[r2SCAN ΔSCF on HSE06 geometries] bilayer of a-Al2O3 on top of a-InGaZn4O7, O atom (bonded to 1 C at 1.24 Å and 1 In at 2.28 Å with an angle of 128°; bonded to the added C; 1.5 Å into the amorphous InGaZn4O7 from the interface) at C on O's site with added H (charge +7; 2.8 Å into the amorphous InGaZn4O7 from the interface) in a stack (remark: atoms' shifts narrowly missed their lab check; one small model of the interface; includes a wider rearrangement of the stack; an unsure alignment; atoms move off their sites): O 1s chemical shift relative to the same atom in the absence of the defect = 2.37 eV
[RPBE ΔSCF on r2SCAN+rVV10 geometries] (110) surface of molybdenum with a 2×1 superstructure of oxygen in threefold hollows at half-monolayer coverage, C atom (bonded to H and 2 C, and to Mo of the surface) of intact adsorbed (benzene)(1,3-cyclohexadiene)ruthenium, coverage 0.89 per nm² (remark: not checked against measurements; partly dissociated, with a bond stretched by over 18%; at best metastable, as a reacted form is lower): core-level C 1s binding-energy shift (relative to C bonded to H, 2 C and Ru in gaseous Ru(C6H6)(chd), a mean over 6 such atoms, after adding the adsorbate-free surface's work function) = -1.37 eV
[r²SCAN] amorphous In-Ga-O with In:Ga = 2:1, In atom (with a share of the trapped electrons; neighbours O at 2.08, 2.15, 2.27 and 2.33 Å; nearest metal In at 2.83 Å; 1.94 Å from the defect) at an O vacancy (charge 0; the missing O was bonded to 2 In and 1 Ga; nearest metals In at 1.7 Å, In at 1.9 Å, Ga at 2.0 Å, In at 3.6 Å and In at 3.8 Å) (remark: such values missed their lab check, which had only other elements; a learned potential made the glass): indium-115 quadrupolar coupling C_Q = -261 MHz, EFG asymmetry parameter η = 0.55
[RPBE//rev-vdW-DF2] Sc(MeCp) adsorbed on Sc/Si-terminated ScSi(010) (axes c < a < b) (remark: the same calculation in rev-vdW-DF2 missed its lab check): E_form (ref. Sc(s), CH4(g), H2(g)) = 6.57 eV
[PBEsol ΔSCF on r2SCAN+rVV10 geometries] monoclinic HfO2(001) hydroxylated to 7.6 bridged OH groups/nm², C atom (bonded to H, 2 C and Hf, and to Hf of the surface) of intact adsorbed HfCp(NMe2)3, coverage 0.95 per nm² (remark: not checked against measurements; partly dissociated, with a bond stretched by over 18%; at best metastable, as a reacted form is lower): shift in carbon 1s binding energy from that of carbon bonded to H, 2 C and Hf in gaseous cyclopentadienyltris(dimethylamido)hafnium = -1.21 eV
[rev-vdW-DF2] reaction Ru(Me-amd)2(CO)2* → Ru(CH3NC(CH3)NCH2)(Me-amd)(CO)2* + H* on Ru(0001) precovered with 13.2 Al per nm², 1.59 nm² cell, Me-amd: N,N'-dimethylacetamidinate (remark: this method missed its lab check on clean surfaces' barriers; the barrier may be too high, as the path starts above the reactants' lowest state; the surface itself rearranges; the layer rearranges into a higher form than its reference, and a lower one may exist; the search may have missed a lower arrangement of the layer): ETS − EIS, with the adsorbed reactant as initial state = 2.08 eV, saddle-point energy with respect to the gaseous reactant = 0.25 eV
[HSE06-D3(BJ)//r2SCAN+rVV10] SiO2(101) (α-cristobalite, 4.9 single silanols/nm²), reaction O-SiHCl2* + OH → O-SiCl2(OH)* + H (ligand's substitution by a radical; following O-H* + SiHCl3 → O-SiHCl2* + HCl; the grafted Si is bonded to one O of the surface), 1.63 nm² cell: theoretical electronic gap of the thin slab model with its surface states prior to the reaction step = 7.79 eV, energy of the slab's highest occupied state with respect to vacuum prior to reaction = -9.00 eV, E_LUMO of the slab vs. vacuum (before the step) = -1.21 eV, theoretical gap between the highest occupied and lowest unoccupied levels of the reacted thin slab (surface states included, any gaseous product removed) = 7.70 eV, vacuum-referenced highest occupied level of the reacted slab once any volatile product has desorbed = -9.22 eV, slab LUMO energy relative to vacuum after the reaction step (any gaseous product removed) = -1.51 eV
[ωB97M-V/C-PCM//B3LYP-D4] aqueous-phase scission of the zirconium–oxygen bond in Zr(OH)3-OZr(OH)3 (a molecular model for ZrO2) by H2SO4, 3 further explicit waters, etchant at 1 mol/L, its parts already together, a path on which the metal first binds the new group (remark: this method missed its lab check; includes the metal's uptake of water; the metal may hold too few waters; forms with a further bridge, which can be much lower, were left out): free energy of the Zr–O bond-breaking transition state TS4 relative to the isolated reactants at 25 °C = -139.9 kJ mol⁻¹, G_rel of the product complex (25 °C, reference: infinitely separated reactants) = -149.3 kJ mol⁻¹
[HSE] wurtzite GaN, cobalt on the gallium site (Co_Ga), charge +2 (remark: from a small supercell, whose images affect the defect strongly): Co–N distance to the 4 nearest N neighbors = 1.80 Å, Co–N stretching force constant for the 4 nearest N neighbors = 10.5 eV/Å²
[r2SCAN with HSE06 band edges] InAlP2 (space group P-4m2), interstitial Mn, in the growth that favours it most, with chemical potentials relative to the elements of -0.58 eV for Mn (remark: a lower state may be missing; the defect may not keep this charge in a larger cell; an unsure finite-size correction; not checked against measurements): ΔEf(q = +3) with the Fermi energy at the VBM = 0.47 eV
[r2SCAN molecular dynamics] bare TiN(100) + 8.4 O/nm², recoil ejection of TiO from the surface, kick along the outward normal to the group TiO as a whole with ligands that it shared with its neighbours, which has 1 Ti-N, 3 Ti-O and 1 O-Ti bonds to the surface and whose Ti lies 0.25 Å below the highest atom, 0.71 nm² cell at 0 K, one trajectory after a recoil of 16.47 eV: ΔE_pot(t = 79.26 fs) = 11.36 eV, ΔE_pot(t = 100.94 fs) = 11.59 eV, ΔE_pot(t = 126.43 fs) = 12.20 eV
[HSE] rutile TiO2, pair made of gallium on the titanium site and an oxygen monovacancy (Ga_Ti–V_O), charge 0, spin 1/2, about C1 symmetry, nucleus: O with 3 Ti at 1.86 to 2.01 Å, 2.01 Å from the atom with the most spin (remark: the defect's images may have set the spin's place; the sign means little, as η is near 1): ¹⁷O quadrupole coupling constant = -1.24 MHz, EFG asymmetry parameter η = 0.97
[optB88-vdW//rev-vdW-DF2] SiH2CH3* on CH3-precovered Ni-terminated δ-Ni2Si(100) (cell axes ordered b < a < c, 7.6 CH3 per nm²), 1.05 nm² cell (remark: the same calculation in rev-vdW-DF2 missed its lab check on clean surfaces; the surface itself rearranges; the layer rearranges into a higher form than its reference, and a lower one may exist; the search may have missed a lower arrangement of the layer): formation energy relative to CH4(g), SiH4(g) and H2(g) = 0.08 eV, change in adsorption energy relative to the clean surface (positive = weaker binding) = 1.61 eV
[HSE] zinc-blende InP, pair made of cadmium on the indium site and cadmium on the indium site (Cd_In–Cd_In), charge -1, spin 1/2, about C2v symmetry, nucleus: In with 4 P at 2.55 to 2.56 Å, 10.54 Å from the atom with the most spin, mean of 2 alike (remark: probably depends on the cell's size; rough, as it's sensitive to the k-mesh; the isotropic part lacks core polarization): Fermi contact hyperfine parameter a of ¹¹⁵In = -20.3 MHz, anisotropic ¹¹⁵In hyperfine interaction constant b (A∥ = a + 2b) = 2.05 MHz
[LC-ωPBE-D3(BJ)/SMD//B3LYP-D4] wet chemical oxidation of the Si-Ge bond in SiGe (cluster model Si(OH)2F-GeH3) by HO2⁻ in water, 3 further explicit waters, etchant at 1 mol/L, multistep oxidation (remark: this method missed its lab check; the change with temperature is unreliable; the vibrations don't confirm a saddle; ωB97M-V's barriers for Ge and SiGe are far above those from measured etch rates): base-10 logarithm of the per-bond Eyring rate in s⁻¹ at 80 °C and an etchant concentration of 1 mol L⁻¹ = 5.4
[DD-RSH-CAM] rock-salt PbSe, gallium on the lead site (Ga_Pb): distance between Ga and its nearest neighbor Se in the +1 charge state = 2.45 Å, Ga displacement from the ideal lattice site, charge state +1 = 0.69 Å